Formula & Space group & Theory & Remark & top zone-centre optical mode [1/cm] \\
\hline
NbOCl$_{2}$Br & C2/m, No. 12 & rVV10 & without LO-TO splitting & 386 \\